Calculated properties

An In atom (neighbours O at 2.04, 2.11, 2.15, 2.16 and 2.21 Å; nearest metal In at 3.13 Å; 2.56 Å from the defect) at an O vacancy (charge +1; the missing O was bonded to 2 In and 1 Ga; nearest metals Ga at 2.0 Å, In at 2.3 Å, In at 2.6 Å, Zn at 2.8 Å and In at 3.1 Å) in amorphous InGaZnO₄ cooled from the melt at 270 K/ps was studied in HSE06 on r2SCAN geometries (remark: not checked against measurements; a learned potential made the glass; this method's Ga and In couplings were 30 to 70% too small in two measured radicals; the isotropic part lacks core polarization; this form is never the stable one in HSE06), where its ¹¹⁵In Fermi contact hyperfine coupling equals 141 MHz, its weakest principal hyperfine coupling to the indium-115 nucleus equals 135 MHz, its principal hyperfine parameter Aii of ¹¹⁵In (second largest in magnitude) equals 136 MHz and its ¹¹⁵In A-tensor principal value (largest by absolute value) equals 153 MHz.
An In atom (neighbours O at 2.09, 2.18, 2.19, 2.21, 2.22 and 2.42 Å; nearest metal Ga at 3.15 Å; 4.11 Å from the defect) at an O vacancy holding one H (charge 0; as H on metal; the missing O was bonded to 2 In and 1 Ga; nearest metals Ga at 1.8 Å, In at 2.3 Å, In at 2.6 Å, In at 3.7 Å and In at 3.7 Å) in indium gallium oxide (amorphous, 1 In per 1 Ga) was studied in DFT (r2SCAN) (remark: not checked against measurements; a learned potential made the glass; it may ionize in a larger cell; this method's Ga and In couplings were 30 to 70% too small in two measured radicals; the isotropic part lacks core polarization; this form is never the stable one in HSE06), where its ¹¹⁵In Fermi contact hyperfine coupling equals 158 MHz, its weakest principal hyperfine coupling to the indium-115 nucleus equals 155 MHz, its principal hyperfine parameter Aii of ¹¹⁵In (second largest in magnitude) equals 156 MHz and its ¹¹⁵In A-tensor principal value (largest by absolute value) equals 162 MHz.
Within DFT (r2SCAN), an In atom (neighbours O at 2.07, 2.07, 2.16, 2.19 and 2.37 Å; nearest metal In at 3.31 Å; 2.62 Å from the defect) at an O vacancy (charge +1; the missing O was bonded to 4 In; nearest metals In at 2.1 Å, In at 2.2 Å, In at 2.6 Å, In at 2.6 Å and In at 3.7 Å) in a-InGaZnO (In:Ga:Zn = 3:1:1) (remark: not checked against measurements; a learned potential made the glass; it may ionize in a larger cell; this method's Ga and In couplings were 30 to 70% too small in two measured radicals; the isotropic part lacks core polarization; this form is never the stable one in HSE06) is found to have a ¹¹⁵In Fermi contact hyperfine coupling of 144 MHz, a weakest principal hyperfine coupling to the indium-115 nucleus of 141 MHz, a principal hyperfine parameter Aii of ¹¹⁵In (second largest in magnitude) of 142 MHz and a ¹¹⁵In A-tensor principal value (largest by absolute value) of 147 MHz.
An In atom (neighbours O at 2.11, 2.12, 2.17, 2.20 and 2.21 Å; nearest metal Ga at 3.10 Å; 4.76 Å from the defect) at an O vacancy holding one H (charge 0; as H on metal; the missing O was bonded to 1 In, 1 Ga and 1 Zn; nearest metals Zn at 2.0 Å, Ga at 2.2 Å, In at 2.2 Å, Ga at 3.0 Å and Zn at 3.5 Å) in a-InGaZnO (In:Ga:Zn = 2:1:1) was studied in LAK on r2SCAN geometries (remark: not checked against measurements; a learned potential made the glass; the structure isn't a minimum in HSE06; it may ionize in a larger cell; the isotropic part lacks core polarization; this form is never the stable one in HSE06), where its ¹¹⁵In Fermi contact hyperfine coupling equals 84.0 MHz, its weakest principal hyperfine coupling to the indium-115 nucleus equals 72.0 MHz, its principal hyperfine parameter Aii of ¹¹⁵In (second largest in magnitude) equals 72.0 MHz and its ¹¹⁵In A-tensor principal value (largest by absolute value) equals 107 MHz.
An In atom (neighbours O at 2.03, 2.11, 2.21 and 2.62 Å; nearest metal Ga at 3.37 Å; 1.85 Å from the defect) with the most spin in its sphere at an O vacancy (charge +1; the missing O was bonded to 2 In and 1 Ga; nearest metals In at 1.8 Å, In at 2.1 Å, Ga at 2.3 Å, In at 3.0 Å and Ga at 3.4 Å) in amorphous In-Ga-Zn oxide (In:Ga:Zn = 3:2:1) was studied in DFT (r2SCAN) (remark: not checked against measurements; a learned potential made the glass; it may ionize in a larger cell; this method's Ga and In couplings were 30 to 70% too small in two measured radicals; the isotropic part lacks core polarization; this form is never the stable one in HSE06), where its ¹¹⁵In Fermi contact hyperfine coupling equals 4391 MHz, its weakest principal hyperfine coupling to the indium-115 nucleus equals 4304 MHz, its principal hyperfine parameter Aii of ¹¹⁵In (second largest in magnitude) equals 4308 MHz and its ¹¹⁵In A-tensor principal value (largest by absolute value) equals 4560 MHz.
An In atom (neighbours O at 2.03, 2.16 and 2.25 Å; nearest metal Ga at 2.83 Å; 2.94 Å from the defect) with the most spin in its sphere at an O vacancy holding one H (charge 0; as H on metal; the missing O was bonded to 3 Ga; nearest metals Ga at 1.8 Å, Ga at 2.0 Å, Ga at 2.3 Å, In at 2.9 Å and Zn at 3.1 Å) in a-InGaZnO (In:Ga:Zn = 1:4:1) was studied in HSE06 on r2SCAN geometries (remark: not checked against measurements; a learned potential made the glass; the structure isn't a minimum in HSE06; this method's Ga and In couplings were 30 to 70% too small in two measured radicals; the isotropic part lacks core polarization; this form is never the stable one in HSE06), where its ¹¹⁵In Fermi contact hyperfine coupling equals 5268 MHz, its weakest principal hyperfine coupling to the indium-115 nucleus equals 5181 MHz, its principal hyperfine parameter Aii of ¹¹⁵In (second largest in magnitude) equals 5183 MHz and its ¹¹⁵In A-tensor principal value (largest by absolute value) equals 5440 MHz.
Within HSE06 on r2SCAN geometries, an In atom (neighbours O at 2.14, 2.16, 2.18, 2.19, 2.27 and 2.28 Å; nearest metal Zn at 3.24 Å; 4.91 Å from the defect) at an O vacancy (charge +1; the missing O was bonded to 3 In; nearest metals In at 2.1 Å, In at 2.3 Å, In at 3.0 Å, Zn at 3.4 Å and Zn at 3.4 Å) in amorphous In-Ga-Zn oxide (In:Ga:Zn = 3:1:2) (remark: not checked against measurements; a learned potential made the glass; it may ionize in a larger cell; this method's Ga and In couplings were 30 to 70% too small in two measured radicals; the isotropic part lacks core polarization; this form is never the stable one in HSE06) is found to have a ¹¹⁵In Fermi contact hyperfine coupling of 96.0 MHz, a weakest principal hyperfine coupling to the indium-115 nucleus of 94.0 MHz, a principal hyperfine parameter Aii of ¹¹⁵In (second largest in magnitude) of 95.0 MHz and a ¹¹⁵In A-tensor principal value (largest by absolute value) of 100 MHz.
An In atom (neighbours O at 2.05, 2.05, 2.13, 2.19 and 2.23 Å; nearest metal Ga at 3.11 Å; 4.66 Å from the defect) at an O vacancy (charge +1; the missing O was bonded to 3 Ga; nearest metals Ga at 1.8 Å, Ga at 2.3 Å, Ga at 2.7 Å, Ga at 2.9 Å and Ga at 3.0 Å) in indium gallium oxide (amorphous, 1 In per 2 Ga) was studied in LAK on r2SCAN geometries (remark: not checked against measurements; a learned potential made the glass; it may ionize in a larger cell; the isotropic part lacks core polarization; this form is never the stable one in HSE06), where its ¹¹⁵In Fermi contact hyperfine coupling equals 119 MHz, its weakest principal hyperfine coupling to the indium-115 nucleus equals 116 MHz, its principal hyperfine parameter Aii of ¹¹⁵In (second largest in magnitude) equals 117 MHz and its ¹¹⁵In A-tensor principal value (largest by absolute value) equals 124 MHz.